DFT results

HSE predicts that Cs2NiBr6 [Fm-3m] has a calculated least direct gap of 1.11 eV.